Calculations on ZnAl$_{2}$Te$_{4}$ (I$\bar{4}$) with r²SCAN+rVV10 yield a percentage change in lattice constant a for a volume change of 1% of 0.35 and a % change in c per 1% change in cell volume of 0.29. Calculations on Sr$_{3}$Al$_{2}$O$_{6}$ (I4/mmm) (at T = 300 K) with r2SCAN meta-GGA yield an a-axis lattice thermal conductivity of 10 W m⁻¹ K⁻¹, a κ$_{ph}$ ∥ b of 10 W m⁻¹ K⁻¹ and a LTC along the c-axis of 6.3 W m⁻¹ K⁻¹. With HSE06 + spin-orbit coupling, we obtain for electron transport in tetragonal Ag$_{2}$CdI$_{4}$ (I$\bar{4}$2m) a peak relaxation-time-normalized power factor at 300 K of 2.1 ×10¹⁰ W/(m K² s), a peak relaxation-time-normalized power factor at 600 K of 5.6 ×10¹⁰ W/(m K² s) and a peak relaxation-time-normalized power factor at 900 K of 9.8 ×10¹⁰ W/(m K² s). With r2SCAN meta-GGA, we obtain for Li2MnSnS4 (Pc) (remark: without LO-TO splitting) a maximum zone-center phonon frequency (no LO-TO splitting) of 381 cm-1.